Formula  System  Functional  Remark  Result  experiment
scheelite-type BaWO4  -  DFT (PBEsol)  -  orientationally averaged electronic relative permittivity ε_r,∞ 3.548; long-wavelength index of refraction (isotropic average) 1.884; double refraction (n_e − n_o) 0.002  refractive index = 1.84 (tetragonal, at 1064 nm)
MnP-type NiGe  -3% biaxial strain in the (001) plane  HSE12s  doubtful  ΔE vs. the undeformed cell 21.53 meV/atom  -